Simulation summary

oxidation of the Si–C bond in Si(OH)2F-CH3 (a cluster model of a low-k organosilicate dielectric) by aqueous H2SO5, 3 additional explicit water molecules, 1 M preassociated etchant, stepwise oxidation / PBE0-D3(BJ)/SMD//B3LYP-D4 (remark: this method missed its lab check; the change with temperature is unreliable) / log10 k (Eyring, per bond, k in s⁻¹, 80 °C, 1 M preassociated etchant) -7.3 / log10 k (Eyring, per bond, k in s⁻¹, 130 °C, 1 M preassociated etchant) -6.0